Simulation summary

One impact of a neutral 5 eV Cl atom on F-Si(100)(2×1) with one Si-F bond on each dimer atom (incident along the normal, on a line that passes 1.31 Å from Si 2.5 Å below the top and 0.63 Å from Si 3.9 Å below the top, slab at 0 K, depths below the host's highest atom, negative above it) was studied in r²SCAN molecular dynamics (remark: one trajectory, not a mean), where its projectile depth after 1.3 fs equals -4.00 Å, its projectile depth after 13.2 fs equals -3.37 Å, its projectile depth after 25.3 fs equals -2.74 Å, its projectile depth after 37.6 fs equals -2.11 Å, its projectile depth after 50.1 fs equals -1.48 Å and its projectile depth after 62.2 fs equals -0.85 Å.